Crystal; Space group; System; Theory; Remark; Formation energy (EF = Eg/2) [eV]
platinum diarsenide (PtAs2); Pa-3; Te replacing As, defect formation energy minimized over growth conditions; r2SCAN with HSE06 band edges; further charges may be stable; 0.42